1. model B of the Si(110)–SiO₂ interface with one silicon atom moving along the O–Si⁴⁺–O unit around site 22 (Si–O–Si = 138° and 142°): r2SCAN (VASP, on a learned potential's structure, mesh: 2) energy after the jump minus energy before 0.600 eV